First-principles data

PBE run on SbAsN2, sheet, in-plane εxx = εyy = +0.75% finished: calculated Eg = 1.82 eV